With DD-PBE0 on HSE06 geometries, we obtain for C_N-Ge_Al in AlN (charge -1, spin 1/2, about Cs symmetry, nucleus: Al with 4 N at 1.88 to 1.90 Å, 5.23 Å from the atom with the most spin, mean of 2 alike) (remark: this charge is never the stable one) a quadrupole coupling constant C_Q(²⁷Al) of 1.94 MHz and a site spin magnetisation (Voronoi-cell integration) of 0.003 electrons.